MoO3 (Pm-3m), Nb substituting for Mo, 1 in 8 / optB88-vdW (remark: doubtful: it includes the strain energy of another functional's geometry) / substitution energy E_sub -1.17 eV
In2GaAlN4 (No. 4), point defect Fe(Ga), 1-in-4 replacement / PBE (remark: doubtful: it includes the strain energy of another functional's geometry) / substitution energy E_sub 1.58 eV
ZrGa3 (No. 139), point defect Sc(Zr), 1-in-9 replacement / PET-OMat-S (machine-learned potential) / substitution energy E_sub 0.20 eV
W2S3Se (No. 12), point defect Cr(W) (next to 4 S and 2 Se), 1-in-8 replacement / PBE+D3(BJ) (remark: doubtful) / substitution energy E_sub 0.50 eV
MoSi3C4 (P3m1), Sb substituting for Si (site 3 of 3), 1 in 12 / PBEsol / substitution energy E_sub 3.23 eV
InAlO3 (R3c), Pb substituting for In, 1 in 8 / PW91 (remark: doubtful: it includes the strain energy of another functional's geometry) / substitution energy E_sub 2.29 eV
Cd2PCl (No. 160), point defect Se(Cl), biaxially strained by +2.4% in the ordered crystal's own (0001) plane, 1 out of 7 / PBEsol / substitution energy E_sub 0.23 eV
AlN (Fm-3m), Se substituting for N, 1 in 16 / PBE+D4 (remark: doubtful: it includes the strain energy of another functional's geometry) / substitution energy E_sub 8.99 eV
2H-SiGe, point defect Sb(Ge), 1-in-18 replacement / PET-OMAD-S (machine-learned potential) / substitution energy E_sub 0.72 eV
6H-carborundum, point defect P(Si) (site 1 of 3), 1-in-24 replacement / PW91 (remark: doubtful: it includes the strain energy of another functional's geometry) / substitution energy E_sub 1.89 eV
InGa2As2Bi (No. 156), point defect Te(Bi), 1-in-4 replacement / LDA (remark: doubtful: it includes the strain energy of another functional's geometry) / substitution energy E_sub -0.52 eV
Mo (Im-3m), Mn substituting for Mo, 1 in 32 / PET-OMat-S (machine-learned potential) / substitution energy E_sub 0.49 eV
In3Al2GaN6 (Cm), As substituting for N (site 4 of 4), 1 in 24 / r²SCAN (remark: doubtful: it includes the strain energy of another functional's geometry) / substitution energy E_sub 3.43 eV
rocksalt indium(II) telluride, point defect Cl(Te), 1-in-16 replacement / PET-OMAD-S (machine-learned potential) / substitution energy E_sub -0.58 eV
ferrite (elemental iron), point defect Pt(Fe), 1-in-32 replacement / SevenNet-l3i5 (machine-learned potential) / substitution energy E_sub -1.42 eV
Zr6CN5 (P2/m), P substituting for N (site 3 of 3), 1 in 10 / LDA (remark: doubtful: it includes the strain energy of another functional's geometry) / substitution energy E_sub 3.63 eV
NaPt2Se3 (P63mc), As substituting for Se (site 2 of 2), 1 in 12 / PET-OMat-S (machine-learned potential) / substitution energy E_sub 0.79 eV
Ge2SbAuTe5 (No. 156), point defect As(Te) (next to 6 Ge), 1-in-20 replacement / optB88-vdW (remark: doubtful: it includes the strain energy of another functional's geometry) / substitution energy E_sub 0.43 eV
WC-type niobium(III) nitride, point defect C(N), 1-in-18 replacement / r²SCAN (remark: doubtful: it includes the strain energy of another functional's geometry) / substitution energy E_sub 1.82 eV
Ge3Si3N8 (No. 174), point defect Al(Ge), 1-in-6 replacement / PBE / substitution energy E_sub -1.34 eV
TaNbGa6 (No. 123), point defect Cd(Ga) (next to 8 Ga and 4 Ta), 1-in-24 replacement / PBEsol / substitution energy E_sub 0.91 eV
MnSiO4 (Cmmm), Fe substituting for Mn, 1 in 6 / PBE / substitution energy E_sub 1.65 eV
Ac2O2BrCl (No. 99), point defect S(Cl), 1-in-4 replacement / LDA (remark: doubtful: it includes the strain energy of another functional's geometry) / substitution energy E_sub 3.19 eV
SnGe7 (No. 25), point defect Sb(Sn), 1-in-4 replacement / PBE / substitution energy E_sub 0.48 eV
Cd2SeTe (No. 160), point defect Sb(Te), 1-in-7 replacement / optB88-vdW (remark: doubtful) / substitution energy E_sub 1.51 eV
α-trisilicon tetranitride, point defect S(N) (site 3 of 4), 1-in-16 replacement / SevenNet-0 (machine-learned potential) / substitution energy E_sub 3.32 eV
Al3PAs2 (No. 8), point defect Cd(Al) (site 2 of 6), 1-in-18 replacement / r²SCAN / substitution energy E_sub 1.95 eV
fluorite-type nickel disilicide, point defect In(Si), 1-in-16 replacement / revTPSS (remark: doubtful: it includes the strain energy of another functional's geometry) / substitution energy E_sub 1.16 eV
TiSn3S6Se2 (No. 8), point defect Br(Se) (next to 2 Sn and 1 Ti), 1-in-4 replacement / PET-MAD-S 1.6 (machine-learned potential) / substitution energy E_sub -0.92 eV
CoSi2 (cobalt disilicide) (No. 166), point defect Al(Co), biaxial ε_∥ = -2.25% on (111), doping level 1/8 / PBEsol / substitution energy E_sub 3.20 eV
A15 Mo3Al (Pm-3n), Ga substituting for Al, 1 in 8 / RPBE (remark: doubtful: it includes the strain energy of another functional's geometry) / substitution energy E_sub 0.35 eV
ZrTiSi2 (No. 31), point defect Al(Si) (next to 2 Si, 3 Ti and 4 Zr), 1-in-16 replacement / PBEsol / substitution energy E_sub 1.03 eV